Simulation summary

Crystal; Space group; Functional; Electronic density of states near the Fermi level (within about 0.4 eV) [states/eV per atom]; Spin polarization around the Fermi energy [%]; Maximum atom-resolved spin moment [μB]
MnCo3Si4; R3; GGA-PBEsol; 0.663; -22.60; 0.586